r2SCAN gives an In atom (bonded to 5 O; 3.97 Å from the defect) at an O vacancy holding one H (charge -1; as H on metal; the missing O was bonded to 1 In, 1 Ga and 1 Zn; nearest metals In at 1.9 Å, Ga at 2.1 Å, Zn at 2.1 Å, Ga at 2.8 Å and Ga at 3.2 Å) in amorphous-phase InGaZnO4 (remark: such values missed their lab check, which had only other elements; a learned potential made the glass; it may ionize in a larger cell; metals trap two of the electrons, and in HSE06 such forms are almost never as stable as charge +1) a nuclear quadrupole interaction constant C_Q(¹¹⁵In) of 273 MHz and an EFG asymmetry parameter η of 0.21.